{"compound": "the aqueous reaction HF + Zn(OH)(OIn(OH)2(H2O))(H2O)2 → In(OH)3(H2O) + ZnF(OH)(H2O)2", "system": "undissociated molecules at 1 mol/L in pure water, no explicit solvent", "method": "ωB97M-V/C-PCM//B3LYP-D4", "remark": "checked against only a few measurements", "ΔG of reaction (25 °C) [kJ mol⁻¹]": 24.1}
{"compound": "reaction of Si(CH3)(OSiH3)3 with H3PO4 in aqueous solution to form CH4 and Si(OSiH3)3(OP(O)(OH)2)", "system": "1 M undissociated species in pure water, implicit solvent only", "method": "PBE0-D3(BJ)/SMD//B3LYP-D4", "remark": "checked against only a few measurements", "ΔG of reaction (25 °C) [kJ mol⁻¹]": -82.3}
{"compound": "process HF + SiH(OH)2(OSiH3) → SiH3(OH) + SiHF(OH)2 in the aqueous phase", "system": "1 M undissociated species in pure water, implicit solvent only", "method": "PBE0-D3(BJ)/SMD//B3LYP-D4", "remark": "checked against only a few measurements; the continuum hydrates HF too weakly", "ΔG of reaction (25 °C) [kJ mol⁻¹]": -29.6}
{"compound": "aqueous reaction H2O2 + H16Si10 (SMILES [SiH2]1[SiH]2[SiH2][SiH]3[SiH2][SiH]1[SiH2][SiH]([SiH2]2)[SiH2]3) → H2O + H16OSi10 (SMILES O[Si]12[SiH2][SiH]3[SiH2][SiH]([SiH2][SiH]([SiH2]3)[SiH2]1)[SiH2]2)", "system": "1 M undissociated species in pure water, implicit solvent only", "method": "PBE0-D3(BJ)/SMD//B3LYP-D4", "remark": "checked against only a few measurements", "ΔG of reaction (25 °C) [kJ mol⁻¹]": -389.1}
{"compound": "process NH3 + SiH(SiH3)3 → Si(NH2)(SiH3)3 + H2 in the aqueous phase", "system": "1 M undissociated species in pure water, implicit solvent only", "method": "LC-ωPBE-D3(BJ)/SMD//B3LYP-D4", "remark": "checked against only a few measurements", "ΔG of reaction (25 °C) [kJ mol⁻¹]": 1.0}
{"compound": "process HF + GeF(SiH3)3 → GeF2(SiH3)2 + SiH4 in the aqueous phase", "system": "1 M undissociated species in pure water, implicit solvent only", "method": "ωB97M-V/SMD//B3LYP-D4", "remark": "checked against only a few measurements; the continuum hydrates HF too weakly", "ΔG of reaction (25 °C) [kJ mol⁻¹]": -53.7, "ΔE_elec of reaction [kJ mol⁻¹]": -44.2}
{"compound": "the aqueous reaction HF + Si(NH2)2(SiH3)(NHSiH3) → SiH3(NH2) + SiF(NH2)2(SiH3)", "system": "undissociated molecules at 1 mol/L in pure water, no explicit solvent", "method": "ωB97M-V/C-PCM//B3LYP-D4", "remark": "checked against only a few measurements", "ΔG of reaction (25 °C) [kJ mol⁻¹]": -83.4}
{"compound": "the aqueous reaction HF + SiH(GeH3)(SiH3)2 → SiHF(SiH3)2 + GeH4", "system": "undissociated molecules at 1 mol/L in pure water, no explicit solvent", "method": "DLPNO-CCSD(T)/CBS//B3LYP-D4 plus ωB97M-V/SMD solvation", "remark": "checked against only a few measurements; the continuum hydrates HF too weakly", "ΔG of reaction (25 °C) [kJ mol⁻¹]": -70.7}
{"compound": "aqueous-phase reaction of In(OH)2(OInF(OH)(H2O))(H2O) with HCl to give InFCl(OH)(H2O) and In(OH)3(H2O)", "system": "1 M undissociated species in pure water, implicit solvent only", "method": "LC-ωPBE-D3(BJ)/SMD//B3LYP-D4", "remark": "checked against only a few measurements", "ΔG of reaction (25 °C) [kJ mol⁻¹]": -46.8}
{"compound": "process CH3C(O)OOH + GeHF2(GeH3) → CH3COOH + GeF2(OH)(GeH3) in the aqueous phase", "system": "1 M undissociated species in pure water, implicit solvent only", "method": "LC-ωPBE-D3(BJ)/SMD//B3LYP-D4", "remark": "checked against only a few measurements", "ΔG of reaction (25 °C) [kJ mol⁻¹]": -390.3}
{"compound": "process H2O + Si(OH)3(OSiF3) → SiF3(OH) + Si(OH)4 in the aqueous phase", "system": "1 M undissociated species in pure water, implicit solvent only", "method": "LC-ωPBE-D3(BJ)/SMD//B3LYP-D4", "remark": "checked against only a few measurements", "ΔG of reaction (25 °C) [kJ mol⁻¹]": 1.0}
{"compound": "process H3PO4 + SiH2(OSiH3)2 → P(O)(OH)2(OSiH2OSiH3) + SiH3(OH) in the aqueous phase", "system": "1 M undissociated species in pure water, implicit solvent only", "method": "r2SCAN-D4/SMD//B3LYP-D4", "remark": "checked against only a few measurements", "ΔG of reaction (25 °C) [kJ mol⁻¹]": 12.2}
{"compound": "aqueous reaction HF + H6O5Si3 (SMILES O[Si]1(O)O[SiH2]O[SiH2]O1) → SiF(OH)2(OSiH2OSiH2OH)", "system": "1 M undissociated species in pure water, implicit solvent only", "method": "PBE0-D3(BJ)/SMD//B3LYP-D4", "remark": "checked against only a few measurements; the continuum hydrates HF too weakly", "ΔG of reaction (25 °C) [kJ mol⁻¹]": -22.1}
{"compound": "the aqueous reaction H2O + H16GeSi9 (SMILES [SiH2]1[SiH]2[SiH2][SiH]3[SiH2][SiH]1[SiH2][GeH]([SiH2]2)[SiH2]3) → H18GeOSi9 (SMILES [OH][GeH]1[SiH2][SiH]2[SiH2][SiH]([SiH3])[SiH2][SiH]([SiH2]2)[SiH2]1)", "system": "undissociated molecules at 1 mol/L in pure water, no explicit solvent", "method": "ωB97M-V/C-PCM//B3LYP-D4", "remark": "checked against only a few measurements", "ΔG of reaction (25 °C) [kJ mol⁻¹]": 42.7}
{"compound": "aqueous HF + Zr(OH)3(OZr(OH)3) reaction that gives ZrF(OH)3 + Zr(OH)4", "system": "1 M undissociated species in pure water, implicit solvent only", "method": "r2SCAN-D4/SMD//B3LYP-D4", "remark": "checked against only a few measurements; the continuum hydrates HF too weakly", "ΔG of reaction (25 °C) [kJ mol⁻¹]": -50.2}
{"compound": "the aqueous reaction Si(CH3)(OSiH3)3 + H2O → Si(OH)(CH3)(OSiH3)2 + SiH3(OH)", "system": "undissociated molecules at 1 mol/L in pure water, no explicit solvent", "method": "ωB97M-V/SMD//B3LYP-D4", "remark": "checked against only a few measurements", "ΔG of reaction (25 °C) [kJ mol⁻¹]": 5.2, "ΔE_elec of reaction [kJ mol⁻¹]": 21.3}
{"compound": "process HF + SiH2(OH)(SiH2PH2) → SiH2F(OH) + SiH3(PH2) in the aqueous phase", "system": "1 M undissociated species in pure water, implicit solvent only", "method": "r2SCAN-D4/SMD//B3LYP-D4", "remark": "checked against only a few measurements; the continuum hydrates HF too weakly", "ΔG of reaction (25 °C) [kJ mol⁻¹]": -142.8}
{"compound": "aqueous reaction H2O2 + H15FOSi10 (SMILES O[Si]1(F)[SiH]2[SiH2][SiH]3[SiH2][SiH]([SiH2]2)[SiH2][SiH]1[SiH2]3) → H2O + H15FO2Si10 (SMILES O[Si]1(F)O[SiH]2[SiH2][SiH]3[SiH2][SiH]([SiH2]2)[SiH2][SiH]1[SiH2]3)", "system": "1 M undissociated species in pure water, implicit solvent only", "method": "DLPNO-CCSD(T)/CBS//B3LYP-D4 plus ωB97M-V/SMD solvation", "remark": "checked against only a few measurements", "ΔG of reaction (25 °C) [kJ mol⁻¹]": -524.1}
{"compound": "aqueous-phase reaction of Sc(OH)2(OScF(OH)(H2O))(H2O) with H2O to give ScF(OH)2(H2O) and Sc(OH)3(H2O)", "system": "1 M undissociated species in pure water, implicit solvent only", "method": "PBE0-D3(BJ)/SMD//B3LYP-D4", "remark": "checked against only a few measurements", "ΔG of reaction (25 °C) [kJ mol⁻¹]": 42.9}
{"compound": "reaction of H3PO4 with Si(OSiH3)3(NHSiH3) in aqueous solution to form SiH3(NH2) and Si(OSiH3)3(OP(O)(OH)2)", "system": "1 M undissociated species in pure water, implicit solvent only", "method": "ωB97M-V/SMD//B3LYP-D4", "remark": "checked against only a few measurements", "ΔG of reaction (25 °C) [kJ mol⁻¹]": -27.6, "ΔE_elec of reaction [kJ mol⁻¹]": -37.1}
{"compound": "the aqueous reaction HF + SiF2(OH)(OSiH3) → SiH3(OH) + SiF3(OH)", "system": "undissociated molecules at 1 mol/L in pure water, no explicit solvent", "method": "DLPNO-CCSD(T)/CBS//B3LYP-D4 plus ωB97M-V/SMD solvation", "remark": "checked against only a few measurements; the continuum hydrates HF too weakly", "ΔG of reaction (25 °C) [kJ mol⁻¹]": -18.5}
{"compound": "the aqueous reaction HCl + Ge(OH)3(OGeH3) → GeH3(OH) + GeCl(OH)3", "system": "undissociated molecules at 1 mol/L in pure water, no explicit solvent", "method": "PBE0-D3(BJ)/SMD//B3LYP-D4", "remark": "checked against only a few measurements", "ΔG of reaction (25 °C) [kJ mol⁻¹]": -33.3}
{"compound": "aqueous reaction between B(OH)2(OB(OH)2) and H3PO4 that yields P(O)(OH)2(OB(OH)2) plus B(OH)3", "system": "1 M undissociated species in pure water, implicit solvent only", "method": "DLPNO-CCSD(T)/CBS//B3LYP-D4 plus ωB97M-V/SMD solvation", "remark": "checked against only a few measurements", "ΔG of reaction (25 °C) [kJ mol⁻¹]": -1.3}
{"compound": "process HF + SiH(SiH3)(OSiH3)2 → SiF(SiH3)(OSiH3)2 + H2 in the aqueous phase", "system": "1 M undissociated species in pure water, implicit solvent only", "method": "PBE0-D3(BJ)/SMD//B3LYP-D4", "remark": "checked against only a few measurements; the continuum hydrates HF too weakly", "ΔG of reaction (25 °C) [kJ mol⁻¹]": -116.8}